Simulation summary

[DFT (r2SCAN)] Sr5ZnNb36O96 in Pm: computed band gap = 2.8 eV
[DFT (r2SCAN)] Hf3Fe2Si3 in Cmcm, no. 63: computed band gap = 0.0 eV